Computed values

We ran r2SCAN+U on Ni2V3WP6O24 in P1 and found that its field gradient Vzz (W) is -35.0 ×10²¹ V/m² and its field gradient's asymmetry (W) is 0.02.
We ran r²SCAN on Rh5NiMg2B2 in P4/mbm and found that its mean Bader charge (Mg) is 1.63 e, its mean Bader charge (Ni) is 0.12 e, its mean Bader charge (Rh) is -0.67 e and its mean Bader charge (B) is -0.02 e.
When SrMgRu2Ge2 in P4mm is calculated with r²SCAN, the wavelength (dip in reflectance) is 410 nm and the reflectance (dip in reflectance) is 35 %.
When GaIn2Rh2 in Immm is calculated with r²SCAN, the electrons per atom (filled shells, Ga 4s) is 1.1, the band centre from the Fermi level (filled shells, Ga 4s) is -6.86 eV, the electrons per atom (filled shells, Ga 4p) is 1.9 and the band centre from the Fermi level (filled shells, Ga 4p) is -4.32 eV.
When Zn2Ag9Sc3 in Immm is calculated with r²SCAN, the field gradient Vzz (Zn) is 1.43 ×10²¹ V/m², the field gradient's asymmetry (Zn) is 0.31, the quadrupole coupling size (Zn) is 4.23 MHz and the highest NQR line (Zn) is 1.25 MHz.
We ran r2SCAN+rVV10 on ZrSrSb2 in R-3m and found that its reflectance (450 nm) is 36 %, its reflectance (550 nm) is 29 %, its reflectance (633 nm) is 35 % and its reflectance (650 nm) is 38 %.
When K2SiS4 in C2/m is calculated with r2SCAN+rVV10, the field gradient Vzz (Si) is -4.10 ×10²¹ V/m² and the field gradient's asymmetry (Si) is 0.30.
When Ir2La2AsPO2 in P4mm is calculated with r²SCAN, the field gradient Vzz (O) is 1.20 ×10²¹ V/m², the field gradient's asymmetry (O) is 0.04, the quadrupole coupling size (O) is 0.746 MHz and the highest NQR line (O) is 0.224 MHz.
We ran r2SCAN+rVV10 on Ag2Na3Br5 in I4/mmm and found that its nearest neighbours (Ag–Br) is 2.88 Å and its nearest neighbours (Na–Br) is 2.90 Å.
We ran r²SCAN on TiTaMoRu in F-43m (remark: metallic, and in good metals electrons carry most of the heat) and found that its bulk over shear modulus is 2.39, its longitudinal sound speed is 5.64 km/s, its transverse sound speed is 2.92 km/s, its mean sound speed is 3.27 km/s, its Debye temperature is 390 K and its minimum lattice thermal conductivity is 1.0 W/(m K).
We ran r²SCAN on Ag3SrGe in I4mm and found that its interband ε2 (0.5 eV) is 21, its interband ε2 (0.75 eV) is 27, its interband ε2 (1 eV) is 22, its interband ε2 (1.25 eV) is 18, its interband ε2 (1.5 eV) is 16 and its interband ε2 (2 eV) is 21.
When FeRh6Zn in P4/mmm is calculated with r²SCAN, the nearest neighbours (Fe–Rh) is 2.66 Å, the nearest neighbours (Rh–Rh) is 2.66 Å and the nearest neighbours (Rh–Zn) is 2.68 Å.